Simulation summary

crystal & system & theory & remark & result \\
\hline
InGaZnO4 in the amorphous phase & O atom (neighbours Zn at 1.87 Å (which has 4 O), Zn at 1.97 Å (5 O), In at 2.04 Å (6 O)), defect-free, melt-quenched sample 7, broadened by 1 eV, energy scale aligned to the experimental peak of ZnO & r²SCAN with half a core hole & such values missed their lab check; a learned potential made the glass & leading-edge position of the O K-edge XAS at σ_abs = 0.25 Mb 531.42 eV; E_centroid (O K-edge XAS, 528–548 eV) 538.69 eV; O K-edge XAS peak position (1st of 4 peaks) 533.1 eV; energy of the 2nd of 4 peaks in the O K-edge XANES 535.8 eV; O K-edge absorption peak energy (3rd of 4 peaks) 537.6 eV; location of the 4th of 4 maxima in the O K-edge absorption cross-section 543.2 eV \\
amorphous oxide of In and Ga in the atomic ratio 1:1 & O atom (neighbours Ga at 1.84 Å (which has 4 O), Ga at 1.92 Å (4 O), In at 2.09 Å (5 O); 2.4 Å from the defect) at an O vacancy (charge +2; the missing O was bonded to 2 In and 1 Ga; nearest metals In at 2.2 Å, In at 2.2 Å, Ga at 2.3 Å, Ga at 3.5 Å and Ga at 3.5 Å), broadening of 1 eV, energy axis shifted so the ZnO peak matches experiment & r²SCAN with half a core hole & such values missed their lab check; a learned potential made the glass & leading-edge position of the O K-edge XAS at σ_abs = 0.25 Mb 531.65 eV; E_centroid (O K-edge XAS, 528–548 eV) 538.82 eV; O K-edge XAS peak position (1st of 3 peaks) 535.5 eV; energy of the 2nd of 3 peaks in the O K-edge XANES 538.3 eV; O K-edge absorption peak energy (3rd of 3 peaks) 539.8 eV \\
amorphous phase of In-Ga-Zn-O with 5:1:3 cation stoichiometry & mean spectrum of 32 random O atoms, free of defects, 1 eV spectral broadening, measured ZnO peak used as the energy calibration standard & LAK with a full core hole on r²SCAN geometries & such values missed their lab check; a learned potential made the glass & leading-edge position of the O K-edge XAS at σ_abs = 0.25 Mb 531.63 eV; E_centroid (O K-edge XAS, 528–548 eV) 538.37 eV; oxygen K-shell absorption peak energy E_p (only peak) 533.8 eV \\
Ga2O3 in the amorphous phase & O atom (neighbours Ga at 1.84 Å (which has 4 O), Ga at 1.89 Å (6 O), Ga at 1.90 Å (5 O)), defect-free, melt-quenched sample 4, broadened by 1 eV, energy scale aligned to the experimental peak of ZnO & LAK with a full core hole on r²SCAN geometries & such values missed their lab check; a learned potential made the glass & leading-edge position of the O K-edge XAS at σ_abs = 0.25 Mb 532.96 eV; E_centroid (O K-edge XAS, 528–548 eV) 539.23 eV; O K-edge XAS peak position (1st of 4 peaks) 535.5 eV; energy of the 2nd of 4 peaks in the O K-edge XANES 537.8 eV; O K-edge absorption peak energy (3rd of 4 peaks) 539.6 eV; location of the 4th of 4 maxima in the O K-edge absorption cross-section 543.5 eV \\
amorphous oxide of In and Ga in the atomic ratio 3:1 & O atom (neighbours In at 2.09 Å (which has 6 O), In at 2.12 Å (6 O), In at 2.18 Å (6 O), In at 2.31 Å (5 O)), defect-free, melt-quenched sample 1, broadened by 1 eV, energy scale aligned to the experimental peak of ZnO & r²SCAN with a full core hole & such values missed their lab check; a learned potential made the glass & leading-edge position of the O K-edge XAS at σ_abs = 0.25 Mb 531.99 eV; E_centroid (O K-edge XAS, 528–548 eV) 538.35 eV; O K-edge XAS peak position (1st of 2 peaks) 533.8 eV; energy of the 2nd of 2 peaks in the O K-edge XANES 538.6 eV \\
amorphous In-Ga-Zn oxide (In:Ga:Zn = 1:1:2) & O atom (neighbours Ga at 1.82 Å (which has 4 O), Zn at 1.94 Å (4 O), In at 2.19 Å (5 O)), defect-free, quenched sample 3, rearranged to a lower form, 1 eV broadening, energy scale calibrated to ZnO's measured peak & r²SCAN with half a core hole & such values missed their lab check; a learned potential made the glass & leading-edge position of the O K-edge XAS at σ_abs = 0.25 Mb 532.22 eV; E_centroid (O K-edge XAS, 528–548 eV) 538.52 eV; O K-edge XAS peak position (1st of 3 peaks) 534.5 eV; energy of the 2nd of 3 peaks in the O K-edge XANES 536.2 eV; O K-edge absorption peak energy (3rd of 3 peaks) 537.7 eV \\
amorphous phase of In-Ga-Zn-O with 1:2:1 cation stoichiometry & O atom (neighbours Ga at 1.93 Å (which has 4 O), Ga at 2.09 Å (6 O), In at 2.14 Å (6 O), In at 2.33 Å (6 O)), defect-free, melt-quenched sample 3, broadened by 1 eV, energy scale aligned to the experimental peak of ZnO & LAK with a full core hole on r²SCAN geometries & such values missed their lab check; a learned potential made the glass & leading-edge position of the O K-edge XAS at σ_abs = 0.25 Mb 532.22 eV; E_centroid (O K-edge XAS, 528–548 eV) 538.47 eV; O K-edge XAS peak position (1st of 2 peaks) 534.3 eV; energy of the 2nd of 2 peaks in the O K-edge XANES 539.8 eV \\
amorphous phase of In-Ga-Zn-O with 2:1:2 cation stoichiometry & O atom (neighbours Zn at 1.94 Å (which has 4 O), Zn at 2.05 Å (4 O), In at 2.15 Å (6 O), In at 2.21 Å (5 O)), defect-free, melt-quenched sample 4, broadened by 1 eV, energy scale aligned to the experimental peak of ZnO & r²SCAN with half a core hole & such values missed their lab check; a learned potential made the glass & leading-edge position of the O K-edge XAS at σ_abs = 0.25 Mb 531.58 eV; E_centroid (O K-edge XAS, 528–548 eV) 538.63 eV; oxygen K-shell absorption peak energy E_p (only peak) 536.8 eV \\